{"compound": "orthorhombic Pd₆Pt₅In", "space_group": "Cmmm, No. 65", "method": "r2SCAN meta-GGA", "density of states at the Fermi energy including spin-orbit interaction [per eV per atom]": 1.24}
{"compound": "monoclinic ordered CaIrIn₁.₅Al₀.₅", "space_group": "Cm, No. 8", "method": "r2SCAN meta-GGA", "density of states at the Fermi energy including spin-orbit interaction [per eV per atom]": 0.49}
{"compound": "triclinic La₅Ga₄SnSb₁₀", "space_group": "P1, No. 1", "method": "r2SCAN+rVV10", "density of states at the Fermi energy including spin-orbit interaction [per eV per atom]": 0.14}
{"compound": "trigonal Sc₃Ni₈Sn", "space_group": "P3m1, No. 156", "method": "r2SCAN meta-GGA", "density of states at the Fermi energy including spin-orbit interaction [per eV per atom]": 0.66}
{"compound": "tetragonal ScPd₁₂Bi₃", "space_group": "P4/mmm, No. 123", "method": "r2SCAN meta-GGA", "density of states at the Fermi energy including spin-orbit interaction [per eV per atom]": 0.51}
{"compound": "Ti5SnSb2", "space_group": "I4/mcm", "method": "r2SCAN meta-GGA", "density of states at the Fermi energy including spin-orbit interaction [per eV per atom]": 0.88}
{"compound": "monoclinic Ca₂Au₂Sn₃", "space_group": "C2/m, No. 12", "method": "r2SCAN meta-GGA", "density of states at the Fermi energy including spin-orbit interaction [per eV per atom]": 0.47}
{"compound": "monoclinic Mg₂CoSn₂", "space_group": "P2₁/m, No. 11", "method": "r2SCAN meta-GGA", "density of states at the Fermi energy including spin-orbit interaction [per eV per atom]": 0.43}
{"compound": "LaRhPt2", "space_group": "R-3m", "method": "r2SCAN meta-GGA", "density of states at the Fermi energy including spin-orbit interaction [per eV per atom]": 0.62, "SOC-corrected cohesive energy [eV/atom]": 5.73}
{"compound": "rhombohedral Na₃GaSn₃S₈", "space_group": "R3̄m, No. 166", "method": "r2SCAN meta-GGA", "density of states at the Fermi energy including spin-orbit interaction [per eV per atom]": 0.26}
{"compound": "AgBiGeTe3", "space_group": "Imm2", "method": "r2SCAN+rVV10", "density of states at the Fermi energy including spin-orbit interaction [per eV per atom]": 0.06}
{"compound": "trigonal Gd₂SbI₂", "space_group": "P3̄m1, No. 164", "method": "r2SCAN+rVV10", "density of states at the Fermi energy including spin-orbit interaction [per eV per atom]": 0.35}
{"compound": "tetragonal Mn₂Pt₉Al", "space_group": "P4/mmm, No. 123", "method": "r2SCAN meta-GGA", "density of states at the Fermi energy including spin-orbit interaction [per eV per atom]": 0.71, "SOC-corrected cohesive energy [eV/atom]": 5.25}
{"compound": "hexagonal Ta₃ZnC₂", "space_group": "P6₃/mmc, No. 194", "method": "r2SCAN meta-GGA", "density of states at the Fermi energy including spin-orbit interaction [per eV per atom]": 0.39, "SOC-corrected cohesive energy [eV/atom]": 7.06}
{"compound": "tetragonal Sc₂WSi₂", "space_group": "P4/mbm, No. 127", "method": "r2SCAN meta-GGA", "density of states at the Fermi energy including spin-orbit interaction [per eV per atom]": 0.50, "SOC-corrected cohesive energy [eV/atom]": 5.59}
{"compound": "monoclinic Au₃Ga₂Te₄", "space_group": "C2/c, No. 15", "method": "r2SCAN+rVV10", "density of states at the Fermi energy including spin-orbit interaction [per eV per atom]": 0.14}
{"compound": "orthorhombic Sc₄BiSe₂", "space_group": "Cmcm, No. 63", "method": "r2SCAN meta-GGA", "density of states at the Fermi energy including spin-orbit interaction [per eV per atom]": 0.56}
{"compound": "hexagonal Laves phase PrOs₂", "method": "r2SCAN meta-GGA", "density of states at the Fermi energy including spin-orbit interaction [per eV per atom]": 0.97}
{"compound": "orthorhombic Cu₂AuAl", "space_group": "Pmmn, No. 59", "method": "r2SCAN meta-GGA", "density of states at the Fermi energy including spin-orbit interaction [per eV per atom]": 0.27}
{"compound": "orthorhombic Zr₆C₄Sb", "space_group": "Cmcm, No. 63", "method": "r2SCAN meta-GGA", "density of states at the Fermi energy including spin-orbit interaction [per eV per atom]": 0.19}
{"compound": "tetragonal YRhPtSi₂", "space_group": "P4/nmm, No. 129", "method": "r2SCAN meta-GGA", "density of states at the Fermi energy including spin-orbit interaction [per eV per atom]": 0.30, "SOC-corrected cohesive energy [eV/atom]": 5.96}
{"compound": "monoclinic Rb₂Au₂UTe₄", "space_group": "C2/m, No. 12", "method": "r2SCAN+rVV10", "density of states at the Fermi energy including spin-orbit interaction [per eV per atom]": 0.30}
{"compound": "tetragonal YSc₂AuO", "space_group": "P4/mmm, No. 123", "method": "r2SCAN meta-GGA", "density of states at the Fermi energy including spin-orbit interaction [per eV per atom]": 0.69}
{"compound": "Ti3TaMo", "space_group": "C2/m", "method": "r2SCAN meta-GGA", "density of states at the Fermi energy including spin-orbit interaction [per eV per atom]": 1.16}
{"compound": "Ba6RhPdAu", "space_group": "P-31c", "method": "r2SCAN meta-GGA", "density of states at the Fermi energy including spin-orbit interaction [per eV per atom]": 0.60}
{"compound": "Nb3WMo", "space_group": "C2/m", "method": "r2SCAN meta-GGA", "density of states at the Fermi energy including spin-orbit interaction [per eV per atom]": 0.73}
{"compound": "tetragonal Ca₂HfPt₄Si₃", "space_group": "P4̄m2, No. 115", "method": "r2SCAN meta-GGA", "density of states at the Fermi energy including spin-orbit interaction [per eV per atom]": 0.59, "SOC-corrected cohesive energy [eV/atom]": 5.49}
{"compound": "tetragonal PaInGe₂", "space_group": "P4/mmm, No. 123", "method": "r2SCAN meta-GGA", "density of states at the Fermi energy including spin-orbit interaction [per eV per atom]": 0.79}
{"compound": "monoclinic V₂W₃Mo₂", "space_group": "C2/m, No. 12", "method": "r2SCAN meta-GGA", "density of states at the Fermi energy including spin-orbit interaction [per eV per atom]": 0.46}
{"compound": "Sr3Pd8Pt", "space_group": "R-3m", "method": "r2SCAN meta-GGA", "density of states at the Fermi energy including spin-orbit interaction [per eV per atom]": 0.72}
{"compound": "CaAgAuZn2", "space_group": "Imm2", "method": "r2SCAN meta-GGA", "density of states at the Fermi energy including spin-orbit interaction [per eV per atom]": 0.35}
{"compound": "Ba4SrAu5", "space_group": "P4/mmm", "method": "r2SCAN meta-GGA", "density of states at the Fermi energy including spin-orbit interaction [per eV per atom]": 0.75}